Computed values

CoPt$_2$Zn(111) surface (P4/mmm, No. 123) by RPBE (remark: on (111), next to Co, Pt and Zn) => energy of O2's fragments side by side in RPBE -2.90 eV